BiSiTe₃ in P3̄1m, trigonal
functional: strained cells' levels (r²SCAN, without spin-orbit coupling)
electron DP constant: 4.2 eV

Tl₂Cu₂SnS₄ in Ibam, orthorhombic
functional: strained cells' levels (r²SCAN, without spin-orbit coupling)
electron DP constant: 1.7 eV

Cu₂MgGeSe₄ in I4̄2m, tetragonal
functional: strained cells' levels (r²SCAN, without spin-orbit coupling)
electron DP constant: 5.0 eV

Cu₂HgSiTe₃S in Cm, monoclinic
functional: strained cells' levels (r²SCAN, without spin-orbit coupling)
electron DP constant: 3.4 eV